Crystal, Space group, Case, Theory, Remark, Result
Zn3PSb, P3m1, at 2 GPa, PBEsol, -, unit-cell parameter a 3.924 angstrom; unit-cell parameter c 6.829 angstrom; ρ_calc 6.362 g cm⁻³; mean nearest-neighbor separation 2.503 angstrom; average first-shell bond length around the Zn site 2.702 angstrom
AlCoMnNb, F-43m, -, LDA, doubtful: it includes the strain energy of another functional's geometry, enthalpy of formation -0.37 eV atom⁻¹
Zr3Si5C8, P-4, +0.5% biaxial strain in the (100) plane, MS2, -, orientationally averaged effective hole mass (harmonic average) 0.849 m_0; energy difference ΔE with respect to the unstrained lattice 0.425 meV atom⁻¹; mean biaxial stress (tension positive) 1.199 GPa
Co2TiZrSb2, P-4m2, -, PBEsol, doubtful, electron effective mass m* 1.76 m_0